Calculated properties

Al6PAs3Sb2 (space group Pm), neutral Sb monovacancy (V(Sb)) (site 2 of 2), supercell of 24 atoms
functional: DFT-PBEsol
calculated gap between filled and empty levels: 0.000 eV

BaPtTe (space group P6_3/mmc), neutral Ba monovacancy (V(Ba)), supercell of 24 atoms
functional: DFT-HSE06
calculated gap between filled and empty levels: 0.000 eV

Pb2CdSe2Te (space group Immm), neutral Se-on-Cd antisite, 30-atom cell
functional: DFT-r2SCAN
calculated gap between filled and empty levels: 0.115 eV

Hg2GeSiAs4 (space group I-4), Ga substituting for Hg (site 1 of 2), 1 in 8
functional: DFT-PBEsol
calculated gap between filled and empty levels: 0.000 eV